Computed values

formula	space group	system	functional	remark	n_H(295 K) from the magnitude of the mean Hall coefficient [×10²² cm⁻³]	Hall mobility μ_H at 295 K per nanometer of mean free path [cm²/Vs]
Li2Pd	P6/mmm	r2SCAN structure	r2SCAN + Boltzmann transport with a constant mean free path	this method missed its lab check; the lattice has imaginary phonons at 295 K in one or more functionals; so anisotropic that a polycrystal's value can lie far from the mean	2.82	1.74